interstitial Si in the W(100) subsurface, Si coverage of 1.2 atoms/nm², most favorable site 2.15 to 4.3 Å beneath the surface; BEEF-vdW on rescaled rev-vdW-DF2 geometries (remark: the same calculation in rev-vdW-DF2 missed its lab check on pure metals; metastable, as a structure with a displaced host atom lies over 1 eV lower); absorption energy (Si taken from solid Si, negative if exothermic): 7.01 eV; relative energy (on-surface silicon taken as zero): 9.14 eV
interstitial B in the Ru(10-11) subsurface, B coverage of 1.5 atoms/nm², most favorable site 2.15 to 4.3 Å beneath the surface; r2SCAN+rVV10 on rescaled rev-vdW-DF2 geometries (remark: the same calculation in rev-vdW-DF2 missed its lab check on pure metals); ΔE$_{abs}$ for BH$_{3}$(g) → B(abs) + 3/2 H$_{2}$(g) (negative if exothermic): -0.14 eV; relative energy (on-surface boron taken as zero): 2.22 eV
C in a subsurface interstitial site below the Si-terminated (021) surface of C49-TiSi$_{2}$, axes a < c < b, 1.2 C atoms/nm², most stable site up to 2.37 Å deep; RPBE on rescaled rev-vdW-DF2 geometries (remark: the same calculation in rev-vdW-DF2 missed its lab check on pure metals; the real surface would probably be partly covered by its own adatoms); ΔE$_{abs}$ of C vs. gas-phase CH$_{4}$ − 2 H$_{2}$ (negative = exothermic): 2.53 eV; relative energy (on-surface carbon taken as zero): 0.88 eV
subsurface Si interstitial at the Al-terminated Al$_{3}$Ti(110) surface, Si: 1.4 at./nm², strongest-binding site ≤ 2.15 Å deep; r2SCAN+rVV10 on rescaled rev-vdW-DF2 geometries (remark: the same calculation in rev-vdW-DF2 missed its lab check on pure metals; metastable, as a structure with a displaced host atom lies over 1 eV lower); absorption energy (Si taken from solid Si, negative if exothermic): 1.48 eV
subsurface N interstitial at the Al-terminated Al$_{3}$Ta(110) surface, N coverage of 1.4 atoms/nm², most favorable site 2.15 to 5 Å beneath the surface; BEEF-vdW on rescaled rev-vdW-DF2 geometries (remark: the same calculation in rev-vdW-DF2 missed its lab check on pure metals); ΔE$_{abs}$ for NH$_{3}$(g) → N(abs) + 3/2 H$_{2}$(g) (negative if exothermic): 1.45 eV; relative energy (on-surface nitrogen taken as zero): 1.37 eV
subsurface interstitial P under the Cu(100) surface, 1.7 P atoms/nm², most stable site 2.15 to 4.3 Å deep; rev-vdW-DF2 (remark: this method missed its lab check on pure metals); ΔE$_{abs}$ for PH$_{3}$(g) → P(abs) + 3/2 H$_{2}$(g) (negative if exothermic): 1.87 eV; relative energy (on-surface phosphorus taken as zero): 3.01 eV
subsurface interstitial O under the Co/Si-terminated CoSi2(110) surface, 1.2 O atoms/nm², most stable site 2.15 to 4.3 Å deep; RPBE on rescaled rev-vdW-DF2 geometries (remark: the same calculation in rev-vdW-DF2 missed its lab check on pure metals); ΔE$_{abs}$ of O vs. gas-phase H$_{2}$O − H$_{2}$ (negative = exothermic): 1.65 eV; relative energy (on-surface oxygen taken as zero): 2.60 eV
subsurface interstitial S under the TiN(100) surface, 1.4 S atoms/nm², most stable site 2.15 to 4.3 Å deep; r2SCAN+rVV10 on rescaled rev-vdW-DF2 geometries (remark: the same calculation in rev-vdW-DF2 missed its lab check on pure metals; a host atom moved far off its site; metastable, as a structure with a displaced host atom lies over 1 eV lower); ΔE$_{abs}$ of S vs. gas-phase H$_{2}$S − H$_{2}$ (negative = exothermic): 9.08 eV; relative energy (on-surface sulfur taken as zero): 9.95 eV